Computed values

Compound  Space group  experimental value  Functional  Remark  Enthalpy of formation [eV/atom]
hexagonal Ag₃Ca₃AsP₂  P-6, No. 174  -  r²SCAN  -  -0.9
monoclinic Be₂Ge₂PSbAs₂  C2, No. 5  -  MACE-MPA-0+D3(BJ) (machine-learned potential)  -  -0.1
monoclinic Fe₂La₂P₂N  C2/m, No. 12  -  rMS-RPBEl  doubtful: it includes the strain energy of another functional's geometry  -0.9
Pb6Te3Se2S  Pmm2  -  HSE  -  -0.5
orthorhombic AuAg₃La₄Si₄  Imm2, No. 44  -  r²SCAN+D3(BJ)+SOC  doubtful: it includes the strain energy of another functional's geometry  -0.7
tetragonal AuIr₂Ta₂  P4/mbm, No. 127  -  SevenNet-l3i5 (machine-learned potential)  -  -0.4
orthorhombic CuFrO₂  Cmcm, No. 63  -  GGA-PBEsol  -  -1.0
orthorhombic CoNbP  Pnma, No. 62  -  GGA-PBEsol  -  -1.0
orthorhombic MgCa₂O₃  Immm, No. 71  -  r²SCAN  -  -3.0
monoclinic Pd₄Fe₂Se₃S  Cm, No. 8  -  HSE  doubtful: it includes the strain energy of another functional's geometry  -0.1
tetragonal Ta₂TiGe₂  P4/mbm, No. 127  -  r²SCAN  -  -0.5
cubic Mo₅Ta₇W₄  P-43m, No. 215  -  PET-OMat-S (machine-learned potential)  -  -0.1
HgO  P3221  formation enthalpy = -90.5 kJ/mol (yellow, hexagonal)  r²SCAN+rVV10  -  -0.4
cubic BiAgSr  F-43m, No. 216  -  optB88-vdW  doubtful: it includes the strain energy of another functional's geometry  -0.6
CsSnBi  P63mc  -  GGA-PBEsol  -  -0.3
tetragonal AlCuCa  I4/mmm, No. 139  -  optB86b-vdW  doubtful: it includes the strain energy of another functional's geometry  -0.3